DFT results

## Ga3AsSb2 (P3m1), neutral As vacancy, under +3% of biaxial strain in the (0001) plane ({111} on the underlying cubic axes), 24-atom cell, from the pure elements
DFT (PBE) results
remark: doubtful: it includes the strain energy of another functional's geometry
formation energy: 2.13 eV

## Hf2Te3S3, neutral Te vacancy (next to 1 S) in a sheet, 32-atom cell, from the pure elements
WC results
remark: doubtful: it includes the strain energy of another functional's geometry
formation energy: 0.02 eV

## Ga4Te2SeS (P3m1), neutral H interstitial (H(i)), 32-atom simulation cell, with respect to the elemental phases
r2SCAN+D3(BJ) results
remark: doubtful: it includes the strain energy of another functional's geometry
formation energy: 1.40 eV

## TiSi4C5 (R3m), neutral C vacancy (V(C)) (site 5 of 5), 40-atom simulation cell, with respect to the elemental phases
PET-MAD-S 1.6 (machine-learned potential) results
formation energy: 3.89 eV

## ZnSiO3 (Imm2), neutral Zn vacancy, 30-atom cell, from the pure elements
DFT (PBEsol) results
formation energy: 4.72 eV

## BaZnAsF (P4/nmm), neutral F vacancy, 32-atom cell, from the pure elements
DFT (r2SCAN) results
remark: doubtful
formation energy: 6.46 eV

## Ga5InN6 (Pm), neutral In antisite on the Ga site (In(Ga)) (site 3 of 5), 24-atom simulation cell, with respect to the elemental phases
MACE-MPA-0 (machine-learned potential) results
formation energy: 1.40 eV

## SnSi2Ge3 (I-4m2), neutral Ge-on-Si antisite, 30-atom cell, from the pure elements
DFT (PBE) results
remark: doubtful: it includes the strain energy of another functional's geometry
formation energy: -0.04 eV

## MgZnSn2O6 (R3), neutral Zn-on-Sn antisite (site 2 of 2), 40-atom cell, from the pure elements
DFT-LDA results
formation energy: 4.51 eV

## Td-WTe2, neutral W vacancy (V(W)) (site 1 of 2), Te-rich environment, 24 atoms per supercell
rev-vdW-DF2 results
remark: doubtful: it includes the strain energy of another functional's geometry
formation energy: 1.35 eV

## Zr4CN3 (C2/m), neutral C antisite on the N site (C(N)) (site 2 of 2), 32-atom simulation cell, with respect to the elemental phases
DFT (r2SCAN) results
formation energy: 2.24 eV

## Si4C3Ge (P-4m2), neutral Si vacancy (next to 4 C), 32-atom cell, from the pure elements
PET-MAD-S 1.6 (machine-learned potential) results
formation energy: 4.80 eV

## ReMo3 (P4/mmm), neutral Mo vacancy (V(Mo)) (next to 4 Mo and 4 Re), Re-rich environment, 32 atoms per supercell
DFT (r2SCAN) results
formation energy: 2.39 eV

## AgInS2 (Fdd2), neutral In interstitial, under -1% of biaxial strain in the (110) plane, 32-atom cell, from the pure elements
PET-MAD-S 1.6 (machine-learned potential) results
formation energy: 1.83 eV

## TaW2Mo2N5 (P3m1), neutral Mo vacancy (site 2 of 2), 40-atom cell, from the pure elements
r2SCAN+SOC results
remark: doubtful: it includes the strain energy of another functional's geometry
formation energy: -0.15 eV

## Zn5MgSe3Te3 (P3m1), neutral Mg antisite on the Te site (Mg(Te)) (next to 3 Mg and 1 Zn), 36-atom simulation cell, with respect to the elemental phases
PBE+D3 results
remark: doubtful: it includes the strain energy of another functional's geometry
formation energy: 3.78 eV